When a Ga atom (neighbours O at 1.86, 1.87 and 1.93 Å; H at 1.53 Å; nearest metal Ga at 2.81 Å; 1.53 Å from the defect) at interstitial H (charge -1; as H on metal; nearest metals Ga at 1.5 Å, Zn at 2.2 Å, Ga at 2.7 Å, Ga at 3.0 Å and Ga at 3.3 Å) in amorphous GaZnO_x (Ga/Zn = 5/1) is calculated with LAK on r2SCAN geometries (remark: such values missed their lab check; a learned potential made the glass; usually not the lowest form at this charge; includes a lasting rearrangement of the glass), the ⁷¹Ga quadrupolar coupling constant C_Q is -32.2 MHz and the EFG tensor asymmetry is 0.72.
We ran DFT-r2SCAN on a Ga atom (bonded to 5 O; to 4 O without the defect; 2.76 Å from the defect) at interstitial H (charge -1; as H on metal; nearest metals In at 1.8 Å, Ga at 2.0 Å, Zn at 2.0 Å, Ga at 2.8 Å and Ga at 3.1 Å) in amorphous phase of In-Ga-Zn-O with 3:2:1 cation stoichiometry (remark: such values missed their lab check; a learned potential made the glass; usually not the lowest form at this charge; the sign means little, as η is near 1) and found that its ⁷¹Ga quadrupolar coupling constant C_Q is -23.5 MHz and its EFG tensor asymmetry is 0.94.
When a Ga atom (bonded to 4 O; 2.63 Å from the defect) at an O vacancy holding two H (charge +2; as one H on metal and a hydroxyl; the missing O was bonded to 4 Zn; nearest metals Zn at 1.8 Å, Zn at 1.9 Å, Zn at 2.1 Å, Zn at 2.4 Å and Zn at 3.4 Å) in amorphous GaZnO_x (Ga/Zn = 1/2) is calculated with LAK on r2SCAN geometries (remark: such values missed their lab check; a learned potential made the glass), the ⁷¹Ga quadrupolar coupling constant C_Q is 13.1 MHz.
We ran LAK on r2SCAN geometries on a Ga atom (bonded to 4 O; 3.57 Å from the defect) at interstitial H (charge -1; as a hydroxyl; nearest metals Zn at 2.4 Å, In at 2.7 Å, In at 2.8 Å, In at 2.8 Å and Ga at 3.4 Å) in amorphous In-Ga-Zn oxide (In:Ga:Zn = 4:2:3) (remark: such values missed their lab check; a learned potential made the glass; it may ionize in a larger cell; metals trap two of the electrons, and in HSE06 such forms are almost never as stable as charge +1; includes a lasting rearrangement of the glass) and found that its ⁷¹Ga quadrupolar coupling constant C_Q is 10.5 MHz.
When a Ga atom (bonded to 4 O; 2.41 Å from the defect) at interstitial H (charge +1; as a hydroxyl; nearest metals Ga at 2.2 Å, Ga at 2.4 Å, Ga at 2.6 Å, Ga at 3.1 Å and Zn at 3.3 Å) in amorphous Ga-Zn oxide (Ga:Zn = 2:1) is calculated with HSE06 on r2SCAN geometries (remark: such values missed their lab check; a learned potential made the glass), the ⁷¹Ga quadrupolar coupling constant C_Q is -15.3 MHz.
When a Ga atom (bonded to 4 O; 3.90 Å from the defect) at an O vacancy holding one H (charge -1; as H on metal; the missing O was bonded to 1 In and 2 Ga; nearest metals Ga at 1.9 Å, Ga at 1.9 Å, Zn at 3.0 Å, Ga at 3.1 Å and Ga at 3.2 Å) in amorphous In-Ga-Zn oxide (In:Ga:Zn = 1:2:1) is calculated with DFT-r2SCAN (remark: such values missed their lab check; a learned potential made the glass; it may ionize in a larger cell; metals trap two of the electrons, and in HSE06 such forms are almost never as stable as charge +1; includes a lasting rearrangement of the glass), the ⁷¹Ga quadrupolar coupling constant C_Q is 11.5 MHz and the EFG tensor asymmetry is 0.58.
We ran LAK on r2SCAN geometries on a Ga atom (bonded to 4 O; 3.81 Å from the defect) at an O vacancy with one H 2.1 Å away (charge -1; as H on metal; the missing O was bonded to 3 In and 1 Zn; the metals nearest to the vacant site are Zn at 1.7 Å, In at 1.7 Å, In at 2.1 Å, In at 2.6 Å and Zn at 3.6 Å) in amorphous phase of In-Ga-Zn-O with 2:1:2 cation stoichiometry (remark: such values missed their lab check; a learned potential made the glass; it may ionize in a larger cell; metals trap two of the electrons, and in HSE06 such forms are almost never as stable as charge +1) and found that its ⁷¹Ga quadrupolar coupling constant C_Q is -16.0 MHz.
When a Ga atom (bonded to 5 O; to 4 O without the defect; 2.62 Å from the defect) at interstitial H (charge -1; as a hydroxyl; nearest metals In at 2.6 Å, Ga at 2.6 Å, In at 2.7 Å, Ga at 2.8 Å and In at 2.8 Å) in amorphous phase of In-Ga-Zn-O with 2:3:1 cation stoichiometry is calculated with LAK on r2SCAN geometries (remark: such values missed their lab check; a learned potential made the glass; metals trap two of the electrons, and in HSE06 such forms are almost never as stable as charge +1; includes a lasting rearrangement of the glass), the ⁷¹Ga quadrupolar coupling constant C_Q is 17.1 MHz.
We ran DFT-r2SCAN on a Ga atom (bonded to 5 O at 1.85 to 2.27 Å) in amorphous In-Ga oxide (In:Ga = 1:5) (defect-free, quenched sample 6) (remark: such values missed their lab check; a learned potential made the glass) and found that its ⁷¹Ga quadrupolar coupling constant C_Q is -13.7 MHz and its EFG tensor asymmetry is 0.52.
When a Ga atom (bonded to 5 O at 1.88 to 2.25 Å) in glassy Ga2O3 (pristine structure from quench run 8) is calculated with DFT-r2SCAN (remark: such values missed their lab check; a learned potential made the glass), the ⁷¹Ga quadrupolar coupling constant C_Q is 22.6 MHz and the EFG tensor asymmetry is 0.60.
We ran HSE06 on r2SCAN geometries on a Ga atom (bonded to 4 O; to 5 O without the defect; 2.29 Å from the defect) at an O vacancy (charge +2; the missing O was bonded to 2 In and 2 Ga; nearest metals In at 2.2 Å, Ga at 2.3 Å, Ga at 2.4 Å, In at 2.7 Å and Ga at 3.3 Å) in glassy InGaZnO4 (remark: such values missed their lab check; a learned potential made the glass) and found that its ⁷¹Ga quadrupolar coupling constant C_Q is 11.6 MHz.
We ran DFT-r2SCAN on a Ga atom (bonded to 4 O at 1.86 to 1.87 Å) in amorphous In-Ga-Zn oxide (In:Ga:Zn = 1:4:1) (defect-free, quenched sample 4) (remark: such values missed their lab check; a learned potential made the glass) and found that its ⁷¹Ga quadrupolar coupling constant C_Q is 11.1 MHz and its EFG tensor asymmetry is 0.43.
When a Ga atom (neighbours O at 1.83, 1.88 and 1.91 Å; H at 1.52 Å; nearest metal Ga at 3.09 Å; 1.52 Å from the defect) at interstitial H (charge -1; as H on metal; nearest metals Ga at 1.5 Å, Ga at 2.8 Å, Ga at 3.0 Å, Ga at 3.3 Å and In at 3.4 Å) in amorphous InGaO_x (In/Ga = 1/2) is calculated with HSE06 on r2SCAN geometries (remark: such values missed their lab check; a learned potential made the glass; usually not the lowest form at this charge), the ⁷¹Ga quadrupolar coupling constant C_Q is -36.3 MHz and the EFG tensor asymmetry is 0.54.
When a Ga atom (bonded to 5 O; 3.75 Å from the defect) at an O vacancy with one H 3.0 Å away (charge +1; as H on metal; the missing O was bonded to 2 In and 2 Ga; the metals nearest to the vacant site are In at 2.2 Å, Ga at 2.4 Å, Ga at 2.4 Å, In at 2.8 Å and Ga at 3.4 Å) in amorphous In-Ga oxide (In:Ga = 1:1) is calculated with LAK on r2SCAN geometries (remark: such values missed their lab check; a learned potential made the glass), the ⁷¹Ga quadrupolar coupling constant C_Q is 12.9 MHz.